DFT results

A neutral P vacancy in Ga4PAs3 (P-4m2) (32-atom cell, from the pure elements) was studied in PBEsol, where its formation enthalpy equals 3.08 eV.
Within LDA, a neutral Pt vacancy in Hf2V3Pt (R-3m) (24-atom cell, from the pure elements) (remark: doubtful: it includes the strain energy of another functional's geometry) is found to have a formation enthalpy of 5.84 eV.
A neutral Pd vacancy (8-fold site) in Pd2Te3 (R-3) (40-atom cell, Pd-rich) was studied in PET-MAD-S 1.6 (machine-learned potential), where its formation enthalpy equals 0.50 eV.
Within HSE06, a neutral Y vacancy (3-fold site) in Y5Ni2As (Fmmm) (32-atom cell, from the pure elements) (remark: doubtful: it includes the strain energy of another functional's geometry) is found to have a formation enthalpy of 1.32 eV.
Within r²SCAN, the neutral antimony vacancy (V(Sb)) in Y5Ir2Sb (Fmmm) (relative to the pure elements, supercell of 32 atoms) is found to have a formation enthalpy of 3.42 eV.
Within HSE06, the neutral sulfur vacancy (V(S)) (site 2 of 2) in Y8C3NS4 (R-3m) (relative to the pure elements, supercell of 32 atoms) (remark: doubtful: it includes the strain energy of another functional's geometry) is found to have a formation enthalpy of 4.82 eV.
Within r²SCAN, the neutral zirconium vacancy (V(Zr)) in ZrWMoN2 (Cc) (relative to the pure elements, supercell of 30 atoms) is found to have a formation enthalpy of 3.15 eV.
The neutral molybdenum vacancy (V(Mo)) (next to 1 Mo and 7 Nb) in Nb4Mo5 (P-3m1) (in the niobium-rich limit, using a cell of 36 atoms) was studied in HSE06 (remark: doubtful: it includes the strain energy of another functional's geometry), where its formation enthalpy equals 3.26 eV.
The neutral manganese vacancy (V(Mn)) in Mn3Sn2S2 (R-3m) (relative to the pure elements, supercell of 28 atoms) was studied in MACE-MPA-0 (machine-learned potential), where its formation enthalpy equals 0.73 eV.
A neutral silicon interstitial (Si(i)) in Ge11SiC4 (Pm) (relative to the pure elements, supercell of 48 atoms) was studied in r2SCAN+SOC (remark: doubtful: it includes the strain energy of another functional's geometry), where its formation enthalpy equals 3.07 eV.
The neutral sulfur vacancy (V(S)) (next to 4 Zn) in Cd2Zn3S3Se2 (Cm) (relative to the pure elements, supercell of 30 atoms) was studied in PBEsol, where its formation enthalpy equals 3.67 eV.
The neutral tellurium vacancy (V(Te)) in Cd2HgSe2Te (Cm) (relative to the pure elements, supercell of 36 atoms) was studied in r2SCAN+D4, where its formation enthalpy equals 1.93 eV.